Computed values

With r²SCAN, we obtain for Ba₂PdCuZn₆ (Fm3̄m) an absorption of a small sphere in water (400 to 700 nm) of 16 μm²/μm³ and an absorption of a small sphere in water (700 to 1350 nm) of 7.0 μm²/μm³. Calculations on CsK₂CrO₄ (I4̄2m) with r2SCAN+U yield an other spins edge below the valence band top of 2.39 eV and an other spins edge above the conduction band bottom of 0.86 eV. With r²SCAN, we obtain for Y₆Rh₅Au (Cmmm) a states at Fermi level with spin-orbit coupling of 0.53 per eV per atom. With r²SCAN, we obtain for CaAu₂ZnAl (I4̄m2) a bulk modulus of 82 GPa. Calculations on Nb2Ru3Zn2 (C2/m) with r²SCAN yield a reflectance (450 nm) of 58 %, a reflectance (550 nm) of 56 %, a reflectance (633 nm) of 57 % and a reflectance (650 nm) of 57 %. Calculations on C3H15Mo3N3S4 (P-1) with r2SCAN+rVV10 yield a hole mass (at 19° from b) of 9.3 m_e, a hole mass (at 4° from [111]) of 18 m_e and a hole mass (at 13° from [1−1−1]) of 27 m_e. Calculations on K3AgF4 (I4/mmm) with r²SCAN yield a hole mass (in the ab plane) of 3.2 m_e and a hole mass (along c) of 16 m_e. Calculations on Co₂GaGe (P4/mmm) with r²SCAN yield an interband ε2 (3 eV) of 8.7 and an interband ε2 (5 eV) of 13.